DFT results

K at the Ga position (K_Ga) in GaN (total magnetic moment 1 μB for q = +1 and 2 μB for q = 0) was studied in HISS (remark: the spin is unsure; may be a broken-symmetry spin state), where its mass-weighted lattice relaxation ΔQ between the +1 and 0 charge states equals 2.05 amu^½ Å and its maximum displacement of any atom between the q = +1 and q = 0 geometries equals 0.14 Å.

Ag at the Si position (Ag_Si) in β-Si3N4 [P63/m] (total magnetic moment 2 μB for q = -1 and 1 μB for q = -2) was studied in HISS, where its mass-weighted lattice relaxation ΔQ between the -1 and -2 charge states equals 1.45 amu^½ Å and its maximum displacement of any atom between the q = -1 and q = -2 geometries equals 0.10 Å.

hydrogen interstitial near the heterointerface of an amorphous HfO2 film on amorphous InGa3Zn2O8 (3.4 Å inside a-HfO2 from interface 2, coordinated by 1 O (q = +1) or 2 Hf (q = -1)) was studied in HSE06 (remark: one site in one model; one charge is only metastable; this method missed its lab check; includes rebonding), where its 1D configuration coordinate offset ΔQ, charge states +1/-1 equals 8.6 amu^½ Å.

C on O's site in α-quartz SiO2 [P3221] (net spin 0 μB at charge +2 and 1 μB at charge +1) was studied in HSE06 (remark: one charge is never the lowest (negative U)), where its mass-weighted lattice relaxation ΔQ between the +2 and +1 charge states equals 1.69 amu^½ Å and its maximum displacement of any atom between the q = +2 and q = +1 geometries equals 0.14 Å.

Within r2SCAN, the N-Sb pair (N_i–Sb_Si) in Si (total magnetic moment 1 μB for q = +1 and 0 μB for q = 0) is found to have a mass-weighted lattice relaxation ΔQ between the +1 and 0 charge states of 4.69 amu^½ Å and a maximum displacement of any atom between the q = +1 and q = 0 geometries of 0.29 Å.

an O vacancy near the monoclinic-HfO2(001)/amorphous-SiO2 interface (1.9 Å from interface 2 in a-SiO2, coordinated by 2 Si) was studied in HSE06 (remark: one site in one model; a metastable level; a nearby site is lower; a lower state of another sort isn't counted; this method missed its lab check; includes rebonding), where its 1D configuration coordinate offset ΔQ, charge states +2/+1 equals 18.1 amu^½ Å.

Within HISS, Au on Ge's site in diamond-cubic Ge [Fd-3m] (net spin 1 μB at charge 0 and 0 μB at charge -1) (remark: the spin is unsure) is found to have a mass-weighted lattice relaxation ΔQ between the 0 and -1 charge states of 2.49 amu^½ Å and a maximum displacement of any atom between the q = 0 and q = -1 geometries of 0.09 Å.

Hg at the Si position (Hg_Si) in 4H-SiC (Si(h) site, total magnetization 1 μ_B (q = -1) and 0 μ_B (q = -2)) was studied in HSE06, where its mass-weighted lattice relaxation ΔQ between the -1 and -2 charge states equals 0.96 amu^½ Å and its maximum displacement of any atom between the q = -1 and q = -2 geometries equals 0.05 Å.